According to r2SCAN+rVV10, GdRh2 (space group Fd-3m) has a magnetic moment of 2.34 μB/atom. In experiments on GdRh2 (Fd-3m), the saturation moment per atom is 2.27 μB (cubic Laves).
According to rVV10, C14 ScMn₂ (space group P6₃/mmc) has a lattice constant a of 4.894 Å and a lattice constant c of 8.153 Å. Experimentally, it has a = 5.03, c = 8.19 Å (MgZn2 type (C14)).